First-principles data

Calculations on corundum-type Mg4Ta2O9 (P-3c1) with Boltzmann equation in r2SCAN yield a share of the lattice thermal conductivity that is tunnelling between modes at 300 K by the Boltzmann equation in r2SCAN of 6.66 %, a ratio of the best direction's lattice thermal conductivity to the worst's at 300 K by the Boltzmann equation in r2SCAN of 1.13, a lattice thermal conductivity in its worst direction at 300 K by the Boltzmann equation in r2SCAN of 7.55 W/(m K), a mean width of the phonons, as a share of their frequency, at 300 K by the Boltzmann equation in r2SCAN of 1.62 % and a mean lattice thermal conductivity at 300 K by the Boltzmann equation in r2SCAN of 7.87 W/(m K).
With Boltzmann equation in r2SCAN+rVV10, we obtain for monoclinic Ge7Se (C2/m, #12) a share of the lattice thermal conductivity that is tunnelling between modes at 300 K by the Boltzmann equation in r2SCAN of 3.19 % and a mean width of the phonons, as a share of their frequency, in r2SCAN at 300 K of 0.9 %.
With Boltzmann equation in r2SCAN+rVV10, we obtain for hexagonal WMo3Se8 (P-6m2, #187) a share of the lattice thermal conductivity that is tunnelling between modes at 300 K by the Boltzmann equation in r2SCAN of 0.15 %, a ratio of the best direction's lattice thermal conductivity to the worst's at 300 K by the Boltzmann equation in r2SCAN of 33.34, a lattice thermal conductivity in its worst direction at 300 K by the Boltzmann equation in r2SCAN of 1.50 W/(m K), a mean width of the phonons, as a share of their frequency, at 300 K by the Boltzmann equation in r2SCAN of 0.27 % and a mean lattice thermal conductivity in r2SCAN with dispersion forces at 300 K of 33.8 W/(m K).
With Boltzmann equation in r2SCAN+rVV10, we obtain for CuGaGe2P4 (I-42m) a share of the lattice thermal conductivity that is tunnelling between modes at 300 K by the Boltzmann equation in r2SCAN of 0.32 %, a ratio of the best direction's lattice thermal conductivity to the worst's at 300 K by the Boltzmann equation in r2SCAN of 1.12, a lattice thermal conductivity in its worst direction at 300 K by the Boltzmann equation in r2SCAN of 53.41 W/(m K), a mean width of the phonons, as a share of their frequency, at 300 K by the Boltzmann equation in r2SCAN of 0.53 % and a mean lattice thermal conductivity in r2SCAN with dispersion forces at 300 K of 57.5 W/(m K).
In the lab, GeTe (R3m) shows a thermal conductivity of 3 W/(m K) (300 K, lattice part). Calculations on orthorhombic GeTe (Pnma, #62) with Boltzmann equation in r2SCAN+D4 yield a share of the lattice thermal conductivity that is tunnelling between modes at 300 K by the Boltzmann equation in r2SCAN of 2.02 %, a mean lattice thermal conductivity at 300 K by the Boltzmann equation in r2SCAN of 3.02 W/(m K), a mean width of the phonons, as a share of their frequency, in r2SCAN with dispersion forces at 300 K of 1.1 %, a lattice thermal conductivity in r2SCAN with dispersion forces at 300 K in the worst direction of 0.87 W/(m K) and a ratio of the best direction's lattice thermal conductivity to the worst's at 300 K by the Boltzmann equation in r2SCAN of 6.83.
Calculations on Al6WO12 (P1) with Boltzmann equation in r2SCAN yield a share of the lattice thermal conductivity that is tunnelling between modes at 300 K by the Boltzmann equation in r2SCAN of 6.09 %, a ratio of the best direction's lattice thermal conductivity to the worst's at 300 K by the Boltzmann equation in r2SCAN of 1.33, a lattice thermal conductivity in r2SCAN at 300 K in the worst direction of 7.40 W/(m K), a mean width of the phonons, as a share of their frequency, at 300 K by the Boltzmann equation in r2SCAN of 1.19 % and a mean lattice thermal conductivity at 300 K by the Boltzmann equation in r2SCAN of 8.96 W/(m K).
Calculations on monoclinic Ba2Si3O8 (P2_1, #4) with Boltzmann equation in r2SCAN yield a share of the lattice thermal conductivity that is tunnelling between modes at 300 K by the Boltzmann equation in r2SCAN of 28.00 % and a mean width of the phonons, as a share of their frequency, in r2SCAN at 300 K of 3.0 %.
Calculations on AgAuAs2Te2 (P21) with Boltzmann equation in r2SCAN+rVV10 yield a share of the lattice thermal conductivity that is tunnelling between modes at 300 K by the Boltzmann equation in r2SCAN of 6.60 % and a mean width of the phonons, as a share of their frequency, at 300 K by the Boltzmann equation in r2SCAN of 2.61 %.
In experiments on V2O5 (Pmmn), the thermal conductivity is 4.4 W/(m K) (298 K). Calculations on V2O5 (C2/m) with Boltzmann equation in r2SCAN+rVV10 yield a share of the lattice thermal conductivity that is tunnelling between modes at 300 K by the Boltzmann equation in r2SCAN of 4.00 %, a ratio of the best direction's lattice thermal conductivity to the worst's at 300 K by the Boltzmann equation in r2SCAN of 2.98, a lattice thermal conductivity in its worst direction at 300 K by the Boltzmann equation in r2SCAN of 3.94 W/(m K), a mean width of the phonons, as a share of their frequency, at 300 K by the Boltzmann equation in r2SCAN of 2.50 % and a mean lattice thermal conductivity at 300 K by the Boltzmann equation in r2SCAN of 7.46 W/(m K).
Calculations on monoclinic Ba2Hf3O8 (C2/m, #12) with Boltzmann equation in r2SCAN yield a share of the lattice thermal conductivity that is tunnelling between modes at 300 K by the Boltzmann equation in r2SCAN of 4.89 %, a ratio of the best direction's lattice thermal conductivity to the worst's at 300 K by the Boltzmann equation in r2SCAN of 1.76, a lattice thermal conductivity in its worst direction at 300 K by the Boltzmann equation in r2SCAN of 3.98 W/(m K), a mean width of the phonons, as a share of their frequency, at 300 K by the Boltzmann equation in r2SCAN of 2.19 % and a mean lattice thermal conductivity in r2SCAN at 300 K of 5.5 W/(m K).
With Boltzmann equation in r2SCAN, we obtain for cubic LiMoO2 (F-43m, #216) a share of the lattice thermal conductivity that is tunnelling between modes at 300 K by the Boltzmann equation in r2SCAN of 3.13 %, a ratio of the best direction's lattice thermal conductivity to the worst's at 300 K by the Boltzmann equation in r2SCAN of 1.00, a lattice thermal conductivity in its worst direction at 300 K by the Boltzmann equation in r2SCAN of 12.35 W/(m K), a mean width of the phonons, as a share of their frequency, at 300 K by the Boltzmann equation in r2SCAN of 1.86 % and a mean lattice thermal conductivity at 300 K by the Boltzmann equation in r2SCAN of 12.35 W/(m K).
Calculations on cubic Ti6Ga2O (Fm-3m, #225) with Boltzmann equation in r2SCAN yield a share of the lattice thermal conductivity that is tunnelling between modes at 300 K by the Boltzmann equation in r2SCAN of 2.84 %, a ratio of the best direction's lattice thermal conductivity to the worst's at 300 K by the Boltzmann equation in r2SCAN of 1.00, a lattice thermal conductivity in its worst direction at 300 K by the Boltzmann equation in r2SCAN of 12.89 W/(m K), a mean width of the phonons, as a share of their frequency, at 300 K by the Boltzmann equation in r2SCAN of 0.76 % and a mean lattice thermal conductivity in r2SCAN at 300 K of 12.89 W/(m K).
Calculations on orthorhombic BeSiN2 (Pmc2_1, #26) with Boltzmann equation in r2SCAN yield a share of the lattice thermal conductivity that is tunnelling between modes at 300 K by the Boltzmann equation in r2SCAN of 0.06 %, a ratio of the best direction's lattice thermal conductivity to the worst's at 300 K by the Boltzmann equation in r2SCAN of 1.94, a lattice thermal conductivity in its worst direction at 300 K by the Boltzmann equation in r2SCAN of 141.38 W/(m K), a mean width of the phonons, as a share of their frequency, at 300 K by the Boltzmann equation in r2SCAN of 0.15 % and a mean lattice thermal conductivity in r2SCAN at 300 K of 194.7 W/(m K).
Experiment gives InAs (F-43m) a thermal conductivity of 26.8 W/(m K) (polycrystal). Calculations on InAs with Boltzmann equation in r2SCAN+rVV10 yield a share of the lattice thermal conductivity that is tunnelling between modes at 300 K by the Boltzmann equation in r2SCAN of 1.00 %, a ratio of the best direction's lattice thermal conductivity to the worst's at 300 K by the Boltzmann equation in r2SCAN of 1.00, a lattice thermal conductivity in its worst direction at 300 K by the Boltzmann equation in r2SCAN of 26.85 W/(m K), a mean width of the phonons, as a share of their frequency, at 300 K by the Boltzmann equation in r2SCAN of 1.00 % and a mean lattice thermal conductivity in r2SCAN with dispersion forces at 300 K of 26.9 W/(m K).
With Boltzmann equation in r2SCAN, we obtain for ZnInON (Pca21) a share of the lattice thermal conductivity that is tunnelling between modes at 300 K by the Boltzmann equation in r2SCAN of 1.07 %, a ratio of the best direction's lattice thermal conductivity to the worst's at 300 K by the Boltzmann equation in r2SCAN of 1.20, a lattice thermal conductivity in its worst direction at 300 K by the Boltzmann equation in r2SCAN of 22.83 W/(m K), a mean width of the phonons, as a share of their frequency, at 300 K by the Boltzmann equation in r2SCAN of 0.80 % and a mean lattice thermal conductivity at 300 K by the Boltzmann equation in r2SCAN of 24.99 W/(m K).
Calculations on wurtzite-derived ZnSiN2 with Boltzmann equation in r2SCAN yield a share of the lattice thermal conductivity that is tunnelling between modes at 300 K by the Boltzmann equation in r2SCAN of 0.40 %, a ratio of the best direction's lattice thermal conductivity to the worst's at 300 K by the Boltzmann equation in r2SCAN of 1.19, a lattice thermal conductivity in its worst direction at 300 K by the Boltzmann equation in r2SCAN of 50.67 W/(m K), a mean width of the phonons, as a share of their frequency, at 300 K by the Boltzmann equation in r2SCAN of 0.75 % and a mean lattice thermal conductivity in r2SCAN at 300 K of 54.4 W/(m K).
Calculations on PbBi6O12 (P-1) with Boltzmann equation in r2SCAN yield a share of the lattice thermal conductivity that is tunnelling between modes at 300 K by the Boltzmann equation in r2SCAN of 46.59 %, a ratio of the best direction's lattice thermal conductivity to the worst's at 300 K by the Boltzmann equation in r2SCAN of 1.29, a lattice thermal conductivity in its worst direction at 300 K by the Boltzmann equation in r2SCAN of 0.95 W/(m K), a mean width of the phonons, as a share of their frequency, at 300 K by the Boltzmann equation in r2SCAN of 5.43 % and a mean lattice thermal conductivity in r2SCAN at 300 K of 1.05 W/(m K).
With Boltzmann equation in r2SCAN, we obtain for monoclinic Cu2CdGeSe3S (Cm, #8) a share of the lattice thermal conductivity that is tunnelling between modes at 300 K by the Boltzmann equation in r2SCAN of 2.60 %, a ratio of the best direction's lattice thermal conductivity to the worst's at 300 K by the Boltzmann equation in r2SCAN of 1.21, a lattice thermal conductivity in its worst direction at 300 K by the Boltzmann equation in r2SCAN of 3.64 W/(m K), a mean width of the phonons, as a share of their frequency, at 300 K by the Boltzmann equation in r2SCAN of 3.57 % and a mean lattice thermal conductivity in r2SCAN at 300 K of 4 W/(m K).
With Boltzmann equation in r2SCAN+rVV10, we obtain for chalcopyrite ZnSnN2 a share of the lattice thermal conductivity that is tunnelling between modes at 300 K by the Boltzmann equation in r2SCAN of 0.70 %, a ratio of the best direction's lattice thermal conductivity to the worst's at 300 K by the Boltzmann equation in r2SCAN of 1.11, a lattice thermal conductivity in its worst direction at 300 K by the Boltzmann equation in r2SCAN of 49.24 W/(m K), a mean width of the phonons, as a share of their frequency, at 300 K by the Boltzmann equation in r2SCAN of 0.38 % and a mean lattice thermal conductivity in r2SCAN with dispersion forces at 300 K of 51.1 W/(m K).
With Boltzmann equation in r2SCAN+rVV10, we obtain for tetragonal MgHg2CdTe4 (I-42m, #121) a share of the lattice thermal conductivity that is tunnelling between modes at 300 K by the Boltzmann equation in r2SCAN of 13.44 %, a ratio of the best direction's lattice thermal conductivity to the worst's at 300 K by the Boltzmann equation in r2SCAN of 1.42, a lattice thermal conductivity in its worst direction at 300 K by the Boltzmann equation in r2SCAN of 0.52 W/(m K), a mean width of the phonons, as a share of their frequency, at 300 K by the Boltzmann equation in r2SCAN of 6.20 % and a mean lattice thermal conductivity at 300 K by the Boltzmann equation in r2SCAN of 0.67 W/(m K).
In experiments on HfO2 (P21/c), the thermal conductivity is 1.14 W/(m K) (monoclinic). Calculations on monoclinic HfO2 (P2_1/c, #14) with Boltzmann equation in r2SCAN yield a share of the lattice thermal conductivity that is tunnelling between modes at 300 K by the Boltzmann equation in r2SCAN of 2.87 %, a ratio of the best direction's lattice thermal conductivity to the worst's at 300 K by the Boltzmann equation in r2SCAN of 1.34, a lattice thermal conductivity in r2SCAN at 300 K in the worst direction of 10.3 W/(m K), a mean width of the phonons, as a share of their frequency, at 300 K by the Boltzmann equation in r2SCAN of 1.39 % and a mean lattice thermal conductivity at 300 K by the Boltzmann equation in r2SCAN of 12.34 W/(m K).
Calculations on CaGe2O5 (Pbam) with Boltzmann equation in r2SCAN yield a share of the lattice thermal conductivity that is tunnelling between modes at 300 K by the Boltzmann equation in r2SCAN of 5.80 %, a ratio of the best direction's lattice thermal conductivity to the worst's at 300 K by the Boltzmann equation in r2SCAN of 1.56, a lattice thermal conductivity in its worst direction at 300 K by the Boltzmann equation in r2SCAN of 7.68 W/(m K), a mean width of the phonons, as a share of their frequency, at 300 K by the Boltzmann equation in r2SCAN of 1.25 % and a mean lattice thermal conductivity at 300 K by the Boltzmann equation in r2SCAN of 10.38 W/(m K).
Calculations on orthorhombic Cs2Se2S (Pmc2_1, #26) with Boltzmann equation in r2SCAN yield a share of the lattice thermal conductivity that is tunnelling between modes at 300 K by the Boltzmann equation in r2SCAN of 28.00 %, a ratio of the best direction's lattice thermal conductivity to the worst's at 300 K by the Boltzmann equation in r2SCAN of 1.21, a lattice thermal conductivity in its worst direction at 300 K by the Boltzmann equation in r2SCAN of 0.34 W/(m K), a mean width of the phonons, as a share of their frequency, at 300 K by the Boltzmann equation in r2SCAN of 6.80 % and a mean lattice thermal conductivity in r2SCAN at 300 K of 0.38 W/(m K).
Calculations on Lu2Mo4O15 (P21/c) with Boltzmann equation in r2SCAN yield a share of the lattice thermal conductivity that is tunnelling between modes at 300 K by the Boltzmann equation in r2SCAN of 37.22 %, a ratio of the best direction's lattice thermal conductivity to the worst's at 300 K by the Boltzmann equation in r2SCAN of 1.37, a lattice thermal conductivity in its worst direction at 300 K by the Boltzmann equation in r2SCAN of 1.00 W/(m K), a mean width of the phonons, as a share of their frequency, at 300 K by the Boltzmann equation in r2SCAN of 4.34 % and a mean lattice thermal conductivity at 300 K by the Boltzmann equation in r2SCAN of 1.23 W/(m K).
Calculations on tetragonal Cu2BeGeS4 (I-42m, #121) with Boltzmann equation in r2SCAN yield a share of the lattice thermal conductivity that is tunnelling between modes at 300 K by the Boltzmann equation in r2SCAN of 2.00 %, a ratio of the best direction's lattice thermal conductivity to the worst's at 300 K by the Boltzmann equation in r2SCAN of 1.09, a lattice thermal conductivity in its worst direction at 300 K by the Boltzmann equation in r2SCAN of 8.69 W/(m K), a mean width of the phonons, as a share of their frequency, at 300 K by the Boltzmann equation in r2SCAN of 2.10 % and a mean lattice thermal conductivity in r2SCAN at 300 K of 9.22 W/(m K).
Calculations on rhombohedral CdAlGe3Si3AsS (R3m, #160) with Boltzmann equation in r2SCAN yield a share of the lattice thermal conductivity that is tunnelling between modes at 300 K by the Boltzmann equation in r2SCAN of 1.32 % and a mean width of the phonons, as a share of their frequency, at 300 K by the Boltzmann equation in r2SCAN of 0.68 %.
Calculations on Li3Be3As2P (Cmcm) with Boltzmann equation in r2SCAN yield a share of the lattice thermal conductivity that is tunnelling between modes at 300 K by the Boltzmann equation in r2SCAN of 12.46 %, a ratio of the lattice thermal conductivity in r2SCAN at 300 K in the best direction to that in the worst of 3.2, a lattice thermal conductivity in r2SCAN at 300 K in the worst direction of 1.19 W/(m K), a mean width of the phonons, as a share of their frequency, in r2SCAN at 300 K of 5.2 % and a mean lattice thermal conductivity at 300 K by the Boltzmann equation in r2SCAN of 2.88 W/(m K).
With Boltzmann equation in r2SCAN, we obtain for zircon-type YbVO4 a share of the lattice thermal conductivity that is tunnelling between modes at 300 K by the Boltzmann equation in r2SCAN of 7.00 % and a mean width of the phonons, as a share of their frequency, at 300 K by the Boltzmann equation in r2SCAN of 3.00 %.
Calculations on CuHgInTe3 (C2221) with Boltzmann equation in r2SCAN yield a share of the lattice thermal conductivity that is tunnelling between modes at 300 K by the Boltzmann equation in r2SCAN of 5.71 % and a mean width of the phonons, as a share of their frequency, in r2SCAN at 300 K of 3.2 %.
Calculations on triclinic CuVF6 (P-1, #2) with Boltzmann equation in r2SCAN yield a share of the lattice thermal conductivity that is tunnelling between modes at 300 K by the Boltzmann equation in r2SCAN of 9.24 % and a mean width of the phonons, as a share of their frequency, in r2SCAN at 300 K of 3.4 %.
Calculations on orthorhombic TlCuHfTe3 (Pnma, #62) with Boltzmann equation in r2SCAN+rVV10 yield a share of the lattice thermal conductivity that is tunnelling between modes at 300 K by the Boltzmann equation in r2SCAN of 15.32 %, a ratio of the best direction's lattice thermal conductivity to the worst's at 300 K by the Boltzmann equation in r2SCAN of 3.46, a lattice thermal conductivity in its worst direction at 300 K by the Boltzmann equation in r2SCAN of 0.35 W/(m K), a mean width of the phonons, as a share of their frequency, at 300 K by the Boltzmann equation in r2SCAN of 3.63 % and a mean lattice thermal conductivity at 300 K by the Boltzmann equation in r2SCAN of 0.74 W/(m K).
With Boltzmann equation in r2SCAN, we obtain for rhombohedral InAlO3 (R3c, #161) a share of the lattice thermal conductivity that is tunnelling between modes at 300 K by the Boltzmann equation in r2SCAN of 2.94 %, a ratio of the best direction's lattice thermal conductivity to the worst's at 300 K by the Boltzmann equation in r2SCAN of 1.06, a lattice thermal conductivity in r2SCAN at 300 K in the worst direction of 12.3 W/(m K), a mean width of the phonons, as a share of their frequency, at 300 K by the Boltzmann equation in r2SCAN of 1.58 % and a mean lattice thermal conductivity at 300 K by the Boltzmann equation in r2SCAN of 12.57 W/(m K).